{"formula": "In3Al6BC2", "sg": "C2/m", "xc": "r2SCAN", "remark": "doubtful: the cell and its end members may not have kept one structure", "excess enthalpy over a mechanical mixture of R-3m InAl2C and R-3m InAl2B [meV atom⁻¹]": -0.544}
{"formula": "Zn5S4Te", "sg": "I-4", "case": "(100) surface, 4.3 Å film", "xc": "r2SCAN+D3(BJ)", "CBM depth below vacuum [eV]": 3.80}